Formula	Space group	Method	Energy by which the best altermagnetic configuration is favored over the best non-altermagnetic one [meV per magnetic atom]
Ca2CrNbO6	P21/c	r²SCAN+U	0.2